{"compound": "CdSnSTe", "space_group": "P1, #1", "method": "DFT (PBEsol)", "total-energy difference E − E(ordered P21/m) [meV per atom]": 2.056}
{"compound": "Fe6PtNi", "space_group": "Fm-3m, #225", "system": "+2.25% biaxial strain in the (110) plane", "method": "DFT (PBEsol)", "net spin moment [Bohr magnetons per atom]": 2.09}